DFT results

MACE-MPA-0 (machine-learned potential) predicts that a neutral single vacancy (V_Si) (site 3 of 3) in open-framework silicon (Si24) (36-atom cell, from the pure elements) has a formation energy of 2.45 eV.